Calculated properties

Calculations on electrons in SiAsSe3 in R-3 with HSE06+SOC yield a Seebeck coefficient (1e+18 cm⁻³ doping, 900 K) of -716 μV K⁻¹, a Seebeck coefficient (1e+19 cm⁻³ doping, 900 K) of -518 μV K⁻¹, a Seebeck coefficient (1e+20 cm⁻³ doping, 900 K) of -321 μV K⁻¹ and a Seebeck coefficient (1e+21 cm⁻³ doping, 900 K) of -138 μV K⁻¹.

Calculations on zinc succinate in #5 with r2SCAN meta-GGA yield a highest linear electro-optical (Pockels) coefficient of 2.67 pm/V, a maximum electro-optic figure of merit n³r of 9.84 pm/V and a maximum electro-optic figure of merit n³r/ε (ε along the field) of 2.42 pm/V.

With HSE06+SOC, we obtain for hole transport in alpha-zinc borate phosphate a Seebeck coefficient (1e+18 cm⁻³ doping, 600 K) of 751 μV K⁻¹, a Seebeck coefficient (1e+19 cm⁻³ doping, 600 K) of 552 μV K⁻¹, a Seebeck coefficient (1e+20 cm⁻³ doping, 600 K) of 354 μV K⁻¹ and a Seebeck coefficient (1e+21 cm⁻³ doping, 600 K) of 160 μV K⁻¹.

Calculations on ordered Ba0.75Ca0.25F2 in #139 (at 300 K) with r2SCAN meta-GGA yield a median free path of the heat carriers of 28 nm, a median velocity of the phonons responsible for heat conduction of 2.3 km/s and a median relaxation time τ of the heat carriers of 11 ps.

With r2SCAN+U, we obtain for MnSc2VO6 in #1 a r.m.s. amplitude of vibration of manganese parallel to the a axis at 298 K of 0.072 Å, a Mn rms displacement from equilibrium along b, ⟨u_b²⟩^(1/2), at 298 K of 0.073 Å, a Mn c-axis RMS displacement at 298 K of 0.082 Å, a r.m.s. amplitude of vibration of scandium parallel to the a axis at 298 K of 0.066 Å, a Sc rms displacement from equilibrium along b, ⟨u_b²⟩^(1/2), at 298 K of 0.067 Å and a Sc c-axis RMS displacement at 298 K of 0.069 Å.

Calculations on Ba2ZnB6O12 in #2 with r2SCAN meta-GGA yield an average phonon frequency of the Ba atoms of 97 cm-1, an average phonon frequency of the Zn atoms of 184 cm-1, an average phonon frequency of the B atoms of 910 cm-1 and an average phonon frequency of the O atoms of 522 cm-1.

Calculations on stannite Cu2MnGeTe4 with r2SCAN+rVV10 yield an average phonon wavenumber of 130 cm-1, a Debye temperature from the mean lattice vibrational frequency of 250 K, a largest gap in the phonon spectrum of 10 cm-1, a zero-point vibrational energy of 24.2 meV atom⁻¹ and a heat capacity per unit mass at constant volume and 298 K of 0.251 J/(g K).

Calculations on n-type conduction in NaCl-type terbium monophosphide with r2SCAN+SOC (remark: The undoped crystal's own electrons and holes change the coefficient by 10 μV/K or more up to 10²⁰ per cm³ at 300 K, up to 10²⁰ at 600 K and up to 10²¹ at 900 K, and the second set's often at heavier doping and lower temperature too. Those values hang on the overlap, and on giving electrons and holes the same relaxation time. r2SCAN can close a real gap. In the DFT code and without spin-orbit coupling, HSE06 gives these bands no gap) yield a Seebeck coefficient (1e+18 cm⁻³ doping, 600 K) of -8 μV K⁻¹, a Seebeck coefficient (1e+19 cm⁻³ doping, 600 K) of -9 μV K⁻¹, a Seebeck coefficient (1e+20 cm⁻³ doping, 600 K) of -11 μV K⁻¹ and a Seebeck coefficient (1e+21 cm⁻³ doping, 600 K) of -27 μV K⁻¹.